Calculated properties

- InCsBr$_{2}$ in #15, (001) face, 6.7 Å film: DFT (r2SCAN) ionization potential 4.51 eV
- Mg$_{2}$SrP$_{2}$O$_{8}$ in #147, (10$\bar{1}$1) face, 3.9 Å film: DFT-PBEsol ionization potential 6.58 eV
- ScKO$_{2}$ in #194, (11$\bar{2}$0) face, 4.8 Å film: HSE12 ionization potential 4.44 eV
- V$_{2}$SrO$_{6}$ in #12, (110) face, 13.4 Å film: DFT-PBEsol ionization potential 6.57 eV
- CrClBr$_{2}$ in #12, free-standing 2D crystal, 1 layer: HLE17 ionization potential 8.67 eV
- SnGe$_{4}$Si in #8, (010) face, 8.2 Å film, hydrogen-capped: PBEsol+D3 ionization potential 4.36 eV
- SrSiAs2 in I-42d, (110) surface, 10.1 Å film: hybrid DFT (HSE06) ionization potential 4.59 eV
- Cd$_{3}$S$_{2}$Se in #186, (10$\bar{1}$0) face, 3.6 Å film: DFT (r2SCAN) ionization potential 5.84 eV